DFT results

We ran PET-OMat-S (machine-learned potential) on K2CsI2Br in Immm and found that its incompressibility is 10 GPa. When SrCu2O3 in Cmmm (at 15 GPa) is calculated with HSE, the average DOS within approximately ±0.4 eV of the Fermi level is 0.225 states/eV per atom. We ran GGA-PBEsol on Sr2Mg2PdPtSi4 in C222 (+0.75% biaxial strain in the (100) plane) and found that its average DOS within approximately ±0.2 eV of the Fermi level is 0.323 states/eV per atom, its E_strained − E_unstrained is 1.115 meV/atom and its average in-plane stress (tensile positive) is 1.312 GPa. When B3As2Sb in I-4m2 is calculated with PET-OMat-S (machine-learned potential), the cell volume per atom is 15.4 A^3/atom. In experiments on unstrained ZnS (4H, P63mc), the band gap is 3.85 eV. When 4H-zinc sulfide in P63mc (uniaxially strained by -2.4% along [11-20]) is calculated with B1WC, the calculated band gap E_g is 3.18 eV. We ran mBJ on Na2TiO3 in Imm2 (remark: doubtful) and found that its orientationally averaged effective hole mass (harmonic average) is 3.056 m_0. When La3PdAl3Si2 in P-62m is calculated with LAK, the heat of formation is -0.68 eV per atom. When Ba2Cu2In in Immm (cell parameters taken from Ba2Ag2In) is calculated with r2SCAN+SOC, the average DOS within approximately ±0.2 eV of the Fermi level is 0.717 states/eV per atom. Experiment gives unstrained YVO4 (I41/amd) a refractive index of 1.97 (at 800 nm). Experiment gives unstrained YVO4 (tetragonal, I41/amd) a size of the birefringence of 0.23 (single crystal, at 589 nm). When YVO4 in I41/amd (-4.5% biaxial strain in the (001) plane) is calculated with r²SCAN, the lowest Γ-point phonon frequency excluding acoustic modes (imaginary reported as negative) is -75.92 1/cm, the mean electronic dielectric constant ε_∞ is 4.107, the n_avg (long-wavelength limit, mean over directions) is 2.027 and the n_e − n_o is 0.175. When Rb2GeSeTe in P21/m is calculated with LAK, the calculated band gap E_g is 0.94 eV. When NbCr3C4 in Pm-3m is calculated with r2SCAN+SOC, the calculated band gap E_g is 0.00 eV. When AsP3Te6 in Pm is calculated with HSE06+D3(BJ), the heat of formation is 0.13 eV per atom.